| crystal | method | remark | result |
|---|---|---|---|
| the reaction Al(CH3)2Cl* + TaI5* → Al(CH3)2ClI* + TaI4* on Al-terminated Al3Ta(110) | rev-vdW-DF2 | close to its periodic image, so may depend on the cell's size; further bonds break past the saddle | Ta-I distance in the transition state (breaking bond) 3.44 Å; Al-I distance in the transition state (forming bond) 3.05 Å; magnitude of the transition state's imaginary frequency (rigid slab) 76 cm-1; net Bader charge on the adsorbate in the transition state -3.27 e; zero-point correction to the forward barrier 0.00 eV |
| the reaction TaI2* → TaI* + I* on N-terminated ε-TaN(10-11) | rev-vdW-DF2 | - | Ta-I distance in the transition state (breaking bond) 3.39 Å; magnitude of the transition state's imaginary frequency (rigid slab) 34 cm-1; net Bader charge on the adsorbate in the transition state 0.26 e; zero-point correction to the forward barrier -0.01 eV |